hexagonal La10In3Sb3 (space group #189) | r²SCAN | shortest La–La distance: 3.15 Å | first-neighbor distance r(La–Sb): 3.24 Å | first-neighbor distance r(La–In): 3.25 Å